crystal; space group; case; functional; calculated band gap [eV]
Na2CaHfTe4; P2/m, monoclinic; -1.6% biaxial strain in the (001) plane; MN15-L; 0.37
Na2ScInCl6; R3; -; r2SCAN+SOC; 3.02